| crystal | symmetry | system | functional | result |
|---|---|---|---|---|
| Cu1 Ge4 P3 | Pc, No. 7 | gap: HSE06, wavelength: 589, thickness: 500 | an independent-particle absorption spectrum (r2SCAN, shifted to HSE06's gap) | calculated height of the onset of absorption above the band gap 0.74 eV; spread of the onset of absorption between polarisations 0.43 eV; absorption coefficient at 589 nm 23.54 per μm; limiting solar efficiency of a film 500 nm thick 12.1 %; refractive index at 589 nm 4.59; birefringence at 589 nm 0.808 |
| Cl6 Co1 Cs2 Li1 | P-3m1, No. 164 | gap: HSE06, wavelength: 589, thickness: 500 | an independent-particle absorption spectrum (r2SCAN+rVV10, shifted to HSE06's gap) | calculated height of the onset of absorption above the band gap 0.25 eV; refractive index at 589 nm 1.84; birefringence at 589 nm 0.001 |
| NaBaP | P-62m | gap: HSE06, wavelength: 589, thickness: 500 | an independent-particle absorption spectrum (r2SCAN+rVV10, shifted to HSE06's gap) | calculated height of the onset of absorption above the band gap 0.12 eV; refractive index at 589 nm 3.25; birefringence at 589 nm 0.110 |
| Cs1 H2 Rb1 | R-3m, No. 166 | gap: HSE06, wavelength: 589, thickness: 500 | an independent-particle absorption spectrum (r2SCAN+rVV10, shifted to HSE06's gap) | calculated height of the onset of absorption above the band gap 0.05 eV; refractive index at 589 nm 1.72; birefringence at 589 nm 0.002 |